Simulation summary

Task: estimate the r2SCAN+D3(BJ) result for ordered Zr$_{0.5}$Ti$_{0.5}$Se$_{2}$ in No. 10.
Answer: highest phonon frequency at q = 0 for the cell used in the calculation 288.1 cm-1